Task: estimate the HSE06 result for Ba2Au3 [R-3m].
Answer: atomic volume 32.8 A^3/atom

Q: What does r2SCAN+D3(BJ) give for NaO2Cl [C2/c] (-0.5% uniaxial strain along [001])?
A: The atomic volume is 14.2 A^3/atom.

Q: What does rVV10 give for CaOBr [C2/m]?
A: The atomic volume is 21.7 A^3/atom.

Q: What does PBEsol give for MgSnF6 [P312]?
A: The atomic volume is 12.7 A^3/atom.